Computed values

rev-vdW-DF2 predicts that the reaction Rh(cod)(Cp)* + O* → Rh(cyclo[CCHCHCHCH])(cod)* + OH* on Rh(111) precovered with 7.6 O per nm² (1.57 nm² cell, cod: 1,5-cyclooctadiene) (remark: this method missed its lab check on clean surfaces' barriers; the layer rearranges into a higher form than its reference, and a lower one may exist; the layer has a lower arrangement that the search missed; the search may have missed a lower arrangement of the layer) has an ETS − EIS, with the reactants adsorbed separately as the initial state of 0.63 eV.